With hybrid DFT (HSE06), we obtain for the (1 1 0) facet of β-Li3TaO4 (outermost layer Li2O2, subsurface Li, from the bulk band edges) an ionization potential of 6.97 eV.
With r2SCAN with HSE06 band edges, we obtain for Al on Si's site in Cu2CdSiSe2S2 [C2] (in the growth that favours it most) a charge-state 0 formation energy (EF at the VB maximum) of 1.28 eV and a charge-state -1 formation energy (EF at the VB maximum) of 1.38 eV.
With DFT (r2SCAN), we obtain for a dilute B solute on Ge's site in Mn2CoGe [Imm2] (remark: with a chemical potential of -0.23 eV for the replaced atom) a dissolution energy from the elemental solute of 0.81 eV.
Calculations on the (01-12) surface of SrLaCu2Si2 [P-3m1] (ending in Cu over Si) with DFT (r2SCAN) yield an E_surf of 0.96 J m⁻².
With DFT (r2SCAN), we obtain for the (10-10) facet of Zr2N2Se [P6_3/mmc] (outermost layer a half-occupied layer of Se, subsurface ZrN) an outward displacement of the outermost Se atoms relative to the slab centre of 0.17 Å.
With r2SCAN+rVV10 with HSE06 band edges, we obtain for Na at the W position in 2H-WSe2 (in the growth environment that most promotes this defect) a charge-state 0 formation energy (EF at the VB maximum) of 3.98 eV, a charge-state -1 formation energy (EF at the VB maximum) of 4.45 eV, a charge-state -2 formation energy (EF at the VB maximum) of 5.36 eV and a charge-state -3 formation energy (EF at the VB maximum) of 6.95 eV.
With r2SCAN with HSE06 band edges, we obtain for N at the O position in KTlO2 [R-3m] an emission FWHM at room temperature for hole capture in charge state -1 of 0.45 eV.
With DFT (r2SCAN), we obtain for the (0 0 1) facet of Ti3PtGa2 [P4/mmm] (outermost layer Ga, subsurface Ti and Pt) an E_vac − EF of 4.03 eV.